Calculated properties

r2SCAN predicts that a (10-10) slab of BaScPd2Ga2 [P-3m1] (PdGa termination above BaSc) has an outward relaxation of surface Pd atoms relative to the slab center of -0.25 Å and an outward relaxation of surface Ga atoms relative to the slab center of -0.16 Å.

r2SCAN+rVV10 with HSE06 band edges gives Mg vacancy in MgZnSe2 [Pmn21] a (-1/-2) thermodynamic transition level above the valence band edge of 1.50 eV and a (-1/-2) thermodynamic transition level below the conduction band edge of 1.48 eV.

DD-RSH-CAM predicts that antisite Ga on the Ca sublattice in CaGa2O4 [Pna2_1] (Wyckoff site 4a, x = 0.18, y = 0.49, z = 0.05) (remark: further charges may be stable) has a (+1/-1) thermodynamic transition level above the valence band edge of 5.68 eV and a (+1/-1) thermodynamic transition level below the conduction band edge of 1.06 eV.

r2SCAN with HSE06 band edges predicts that Sn on In's site in CaIn2S4 [Cccm] has a ZPL (h⁺ capture at q = 0) of 2.20 eV, a relaxation energy E_rel (hole capture, initial charge 0) of 0.83 eV, an average phonon energy ⟨ħω⟩ for hole trapping at a defect of charge 0 of 27 meV, a S (Huang–Rhys, lower bound) for h⁺ capture at q = 0 of 30.6, a classical activation barrier to radiationless hole capture at a centre of charge 0 of 0.57 eV and a vertical emission energy for radiative hole capture by the 0 state of 1.37 eV.

r2SCAN gives CaAu2O4 [I4_1/a] a calculated smallest valence-to-conduction band separation at the same k-point of 2.06 eV and a calculated Eg (with SOC) of 1.89 eV.

r2SCAN gives a (01-12) slab of Mg2Ni3Ga [R-3m] (a half-occupied layer of NiGa termination above Mg) a work function φ of 4.11 eV.

r2SCAN gives the (001) surface of AuSn [Pnma] (ending in AuSn over AuSn) a work function φ of 4.36 eV.

r2SCAN+U+rVV10 predicts that CdMn2Br6 [C2/m] has an exfoliation energy normalised by in-plane area of 12.5 meV/Å^2, an exfoliation energy of 55 meV atom⁻¹, an ionization potential of the 2D sheet of 6.96 eV and an electron affinity EEA of the free-standing monolayer of 3.27 eV.

r2SCAN with HSE06 band edges gives Ho replacing Sr in Sr2TiO(PO4)2 [Cc] (Wyckoff site 4a, x = 0, y = 0.38, z = 0.5) (remark: further charges may be stable) a ZPL (h⁺ capture at q = 0) of 3.45 eV, a relaxation energy E_rel (hole capture, initial charge 0) of 0.94 eV, an average phonon energy ⟨ħω⟩ for hole trapping at a defect of charge 0 of 89 meV, a S (Huang–Rhys, lower bound) for h⁺ capture at q = 0 of 10.5, a classical activation barrier to radiationless hole capture at a centre of charge 0 of 1.68 eV and a vertical emission energy for radiative hole capture by the 0 state of 2.51 eV.

r2SCAN gives a (01-12) slab of MoAl5 [R-3c] (a half-occupied layer of Al termination above Al and Al) a specific surface energy of 1.41 J/m^2.

HSE06 predicts that a Ga vacancy in α-GaGeTe (remark: further charges may be stable) has a (0/-1) thermodynamic transition level above the valence band edge of 0.03 eV, a (0/-1) thermodynamic transition level below the conduction band edge of 0.87 eV, a (-1/-3) thermodynamic transition level above the valence band edge of 0.80 eV and a (-1/-3) thermodynamic transition level below the conduction band edge of 0.10 eV.

DD-RSH-CAM predicts that Ni replacing Sn in stannite-type Ag2ZnSnS4 has a (+1/0) thermodynamic transition level above the valence band edge of 0.08 eV, a (+1/0) thermodynamic transition level below the conduction band edge of 1.69 eV, a (0/-1) thermodynamic transition level above the valence band edge of 0.61 eV, a (0/-1) thermodynamic transition level below the conduction band edge of 1.17 eV, a (-1/-2) thermodynamic transition level above the valence band edge of 0.88 eV and a (-1/-2) thermodynamic transition level below the conduction band edge of 0.89 eV.

r2SCAN with HSE06 band edges gives Tm on Dy's site in Dy2OS2 [P21/c] (site 4e at 0.08 0.14 0.32) (remark: 4f levels left out) a (+1/0) thermodynamic transition level above the valence band edge of 0.09 eV and a (+1/0) thermodynamic transition level below the conduction band edge of 3.46 eV.

r2SCAN with HSE06 band edges gives Sr on Y's site in SrY2O4 [Cmcm] (remark: further charges may be stable) a PL FWHM (300 K, electron capture, initial charge 0) of 0.60 eV.

r2SCAN+rVV10 gives a neutral O vacancy in C20H12CuN2O4 [C2/c] (site 8f at 0.09 0.48 0.22, O-rich) a defect formation enthalpy ΔHf of 4.08 eV.

r2SCAN with HSE06 band edges gives N replacing S in orthorhombic perovskite CaZrS3 (4c (0.46, 0.25, 0.63)) a (+3/-1) thermodynamic transition level above the valence band edge of 0.43 eV and a (+3/-1) thermodynamic transition level below the conduction band edge of 1.60 eV.

r2SCAN predicts that a (100) slab of Sc3RuZn2 [P4/mmm] (3 Sc termination above RuZn2) has a work function φ of 3.24 eV.

r2SCAN+rVV10 predicts that the (010) surface of Mg4Te3S [Pmn21] (ending in Mg over Te) has an isotropic surface stress f (tensile positive) of -0.2 N/m.

DD-RSH-CAM predicts that Sn on In's site in Cu2InAlS4 [I-42m] has a (+1/0) thermodynamic transition level above the valence band edge of 1.64 eV, a (+1/0) thermodynamic transition level below the conduction band edge of 0.77 eV, a (0/-1) thermodynamic transition level above the valence band edge of 1.89 eV and a (0/-1) thermodynamic transition level below the conduction band edge of 0.52 eV.

r2SCAN gives a dilute Fe solute in B1 HfN (remark: it replaces Hf) an enthalpy of solution at saturation of 1.72 eV, a volume change of -2.3 Å³ per solute atom and a solute magnetic moment of 3.1 Bohr magnetons.

r2SCAN+U predicts that a (100) slab of SrCaCrF7 [Pnma] (F termination above CaF4) has an outward relaxation of surface F atoms relative to the slab center of 0.07 Å.

r2SCAN with HSE06 band edges predicts that antisite S on the Si sublattice in Ag2HgSiS4 [I-42m] has a (-1/-2) thermodynamic transition level above the valence band edge of 1.30 eV and a (-1/-2) thermodynamic transition level below the conduction band edge of 0.23 eV.

r2SCAN predicts that a (001) slab of CoB [Pnma] (CoB termination above CoB) has a work function φ of 4.86 eV.

r2SCAN with HSE06 band edges gives C replacing O in Mg3Nb6O11 [P-3m1] (Wyckoff position 3f (0.5, 0, 0.5)) (remark: further charges may be stable) an emission FWHM at 300 K for hole capture in charge state -1 of 0.34 eV.

r2SCAN gives a (10-11) slab of Ti4SiN3 [P6_3/mmc] (Ti termination above N (out of TiN), Si (out of TiSi), Ti (out of TiSi), Ti, Ti, N, N, TiN, TiSi, N, Ti (out of TiSi) and Ti) a work function φ of 3.23 eV.

HSE06 gives F on Se's site in 2H-WSe2 [P63/mmc] a (+1/0) thermodynamic transition level above the valence band edge of 0.74 eV, a (+1/0) thermodynamic transition level below the conduction band edge of 0.78 eV, a (0/-1) thermodynamic transition level above the valence band edge of 1.44 eV and a (0/-1) thermodynamic transition level below the conduction band edge of 0.08 eV.

r2SCAN+rVV10 with HSE06 band edges gives Na on Sn's site in K3Na2SnP3 [Cmce] (in the growth that favours it most) (remark: further charges may be stable) an energy of defect formation with the Fermi level at the gap centre of 1.60 eV.

DD-RSH-CAM predicts that Se vacancy in Cu2HgSiSe4 [Pmn21] (site 4b at 0.23 0.16 0.36) has a (+2/0) thermodynamic transition level above the valence band edge of 0.47 eV, a (+2/0) thermodynamic transition level below the conduction band edge of 0.98 eV, a (0/-1) thermodynamic transition level above the valence band edge of 1.26 eV and a (0/-1) thermodynamic transition level below the conduction band edge of 0.19 eV.

r2SCAN with HSE06 band edges predicts that antisite Ge on the Te sublattice in Ge(TeO3)2 [P2_1/c] (remark: further charges may be stable) has a ZPL (h⁺ capture at q = -1) of 3.02 eV, a relaxation energy E_rel (hole capture, initial charge -1) of 1.30 eV, an average phonon energy ⟨ħω⟩ for hole trapping at a defect of charge -1 of 49 meV, a S (Huang–Rhys, lower bound) for h⁺ capture at q = -1 of 26.4, a classical activation barrier to radiationless hole capture at a centre of charge -1 of 0.56 eV and a vertical emission energy for radiative hole capture by the -1 state of 1.72 eV.

r2SCAN predicts that the (001) surface of YInO3 [Pnma] (ending in 2 O over O, from the bulk band edges) has an electron affinity of 2.70 eV.

r2SCAN with HSE06 band edges predicts that F on Se's site in Al4C2SeS [I-4] (in the growth that favours it most) has an energy of defect formation with the Fermi level at the gap centre of 1.07 eV.

HSE06 gives Nd on W's site in WO3 [Pbcn] (remark: 4f levels left out) a (-1/-3) thermodynamic transition level above the valence band edge of 1.56 eV and a (-1/-3) thermodynamic transition level below the conduction band edge of 1.32 eV.